Formula  Case  Theory  Remark  Silicon-hydrogen bond length, charge state 0 [Å]  Harmonic wavenumber of the Si-H stretching vibration for charge state 0 [cm^-1]  Anharmonic ν(Si-H), q = 0 [cm^-1]  Harmonic Si-D stretching-mode wavenumber in the 0 charge state [cm^-1]  Anharmonically corrected Si-D stretch wavenumber for charge state 0 [cm^-1]
H-decorated N_Si near the interface of SiO$_{2}$ on Si(001), interface model 2  at a depth of 3.1 Å in the Si from interface 1  r2SCAN  one site in one model; this method missed its lab check  1.492  2171  2102  1562  1526